Computed values

Ba$_{3}$O$_{8}$PTi$_{3}$ in Cm, #8 (pair in the close arrangement) was studied in r²SCAN, where its shortest distance between the two P atoms equals 2.283 Å.
Within r²SCAN, C$_{7}$Nb$_{2}$PSi$_{2}$Ta$_{4}$ in Cm, #8 (middle pair) is found to have a shortest distance between the two P atoms of 3.282 Å.
ordered Ga$_{7.5}$Al$_{4.5}$Se$_{6}$S$_{5}$P in Cm, #8 (pair in the close arrangement) was studied in r²SCAN+D3(BJ), where its shortest distance between the two P atoms equals 2.345 Å.
Within r²SCAN, Ag$_{4}$Ge$_{2}$Hg$_{2}$PS$_{7}$ in Imm2, #44 (pair in the close arrangement) is found to have a shortest distance between the two P atoms of 3.541 Å.